Calculated properties

NiPt, thin (110)-oriented layer, approx. thickness: 8 Å, orientation: {100} (parent cubic basis), substitution: Au for outermost Pt | DFT-PBEsol | electron work function: 5.2 eV